Within PW91, a (11-20)-oriented surface of Al2GaP2As (P3m1) (thickness t = 7.8 Å) (remark: doubtful: it includes the strain energy of another functional's geometry) is found to have a surface energy of 0.76 J/m².
A neutral O monovacancy (next to 2 Re) in Re3MoO12 (rhenium molybdenum oxide) (Im-3m) (32 atoms/cell) was studied in DFT-LDA, where its mean outward shift of the defect site's first shell of neighbours equals 0.066 Å and its largest shift of a host atom equals 0.110 Å.
Within GFN1-xTB (tight binding), SiGe7 (R3) is found to have a volume of 22.2 Å³ per atom.
Within optB88-vdW, C15 ZrCo2 is found to have a density of states within about 0.4 eV of the Fermi level of 1.282 states/eV per atom.
Within GGA-PBE, Zr on the Hf site (site 1 of 2) in Hf2VN3 (hafnium vanadium nitride) (P-3m1) (8.33% Zr-doped) is found to have a density of states within about 0.4 eV of the Fermi level of 0.463 states/eV per atom.
Within GGA-PBEsol, cobalt niobate (CoNb2O6) (C2/m) is found to have a net moment of 0.33 μB per atom.
Within r²SCAN, B on the N site (site 1 of 3) in W4MoN5 (tungsten molybdenum nitride) (P-6m2) (1 out of 20) (remark: doubtful: the cells may differ in a second way, such as a distortion that only some of them made, so their differences needn't come from the stated change) is found to have a density of states within about 0.4 eV of the Fermi level of 0.477 states/eV per atom.
HgTiN2 (mercury titanium nitride) (P3m1) was studied in GLLB-SC, where its mean electron mass equals 0.45 electron masses.
Within revTPSS, YRe2SiC (Cmcm) is found to have a density of states within about 0.4 eV of the Fermi level of 0.503 states/eV per atom.
Within SevenNet-l3i5 (machine-learned potential), KLaHf2O6 (potassium lanthanum hafnium oxide) (I-42m) is found to have an energy of formation of -3.28 eV per atom.
Fe on the Al site (site 2 of 3) in Al3InGa2N6 (aluminum indium gallium nitride) (P1) (1 out of 9) was studied in GGA-PBE, where its substitution energy equals 3.72 eV.
Within GGA-PBEsol, K2Y2SO3 (Pm) (remark: doubtful) is found to have a mean electron mass of 0.54 electron masses.